Simulation summary

| Crystal | Symmetry | System | Theory | Remark | Calculated electronic band gap [eV] |
|---|---|---|---|---|---|
| Re3Ru (100) surface | Imm2 | 8.2 Å film | r²SCAN | - | 0.0 |
| elpasolite K2NaCrF6 (110) surface | - | 5.8 Å film | HISS | - | 6.4 |
| TiCu2 (100) surface | Cmcm | 15.7 Å film | HSE | - | 0.0 |
| La3Mn4Sn4 | Immm | - | HSE | not the ground state | 0.0 |
| TiTa2Se4 (110) surface | C2/m | 13.1 Å film | HISS | doubtful | 0.6 |
| YNiGe2 (100) surface | Cmcm | 10.1 Å film | SOGGA | - | 0.0 |
| LaAuGe | - | (11-20)-oriented film, about 9 Å thick (on the ordered crystal's own axes) | HISS | - | 0.0 |
| Ni6ZnGa8 | R-3 | - | GGA-PBEsol | - | 0.0 |